Computed values

According to r²SCAN+rVV10, layered hexagonal (held flat) AlN with Be on 4.17% of the cation sites and Si on 4.17% of the cation sites (stress-free, one quasi-random Al44Be2Si2N48 cell) has a volume per cation site of 19.13 Å³ and a c/a ratio of 1.270.
At the r²SCAN+rVV10 level, layered hexagonal GaN alloyed with Ca and Si (16.7% and 16.7% of the cation sublattice, respectively), flat layers imposed (0% biaxial strain relative to the wurtzite phase's (0001) plane, one Ga₃₂Ca₈Si₈N₄₈ SQS cell) shows a volume per cation site of 23.26 Å³, a c/a ratio of 1.589 and a mean in-plane stress (positive if tensile) of -11.9 GPa.
At the r²SCAN+rVV10 level, polar orthorhombic (Pca21) Hf₀.₅Zr₀.₅O₂ with N on 3.12% of the anion sites and F on 3.12% of the anion sites (zero pressure, one Hf₁₆Zr₁₆O₆₀N₂F₂ SQS) shows a volume per cation site of 33.65 Å³ and a mean polar displacement of the anions from their fluorite sites of 0.282 Å.
According to r²SCAN+rVV10, polar orthorhombic (Pca21) HfO2 with Lu on 6.25% of the cation sites and compensating vacancies on 1.56% of the O sites (clamped to the polar phase's (001) plane at -2% biaxial strain, in its own lowest orientation, one quasi-random Hf30Lu2O63 cell) has a volume per cation site of 33.27 Å³ and a mean in-plane stress (positive if tensile) of -1.2 GPa.